Within r2SCAN+rVV10 with HSE06 band edges, Pnma YAlO3(100) on Fm-3m Rb2SnCl6(110) is found to have a valence band lineup (YAlO3 measured from Rb2SnCl6) of 0.447 eV and a conduction band lineup (YAlO3 measured from Rb2SnCl6) of 4.03 eV.
SrTiO3(100) with a ZnSb(100) overlayer was studied in r2SCAN+rVV10 with HSE06 band edges, where its valence band lineup (ZnSb measured from SrTiO3) equals 1.91 eV.
BaAu2P4(111) with a Ta3N5(001) overlayer was studied in r2SCAN+rVV10 with HSE06 band edges, where its valence band lineup (Ta3N5 measured from BaAu2P4) equals -1.52 eV and its conduction band lineup (Ta3N5 measured from BaAu2P4) equals -0.0541 eV.
Within r2SCAN+rVV10 with HSE06 band edges, hexagonal BN(0001) with a BAs(111)A overlayer, coincidence cell 2 is found to have a valence band lineup (BAs measured from BN) of 2.43 eV and a conduction band lineup (BAs measured from BN) of -1.33 eV.